Q: What does DFT-PBEsol give for rhombohedral KVTe₂ (R3m)?
A: The net spin moment is 0.50 Bohr magnetons per atom.

Q: What does DFT-PBEsol give for cubic RhCo (Pm3̄m)?
A: The net spin moment is 1.52 Bohr magnetons per atom.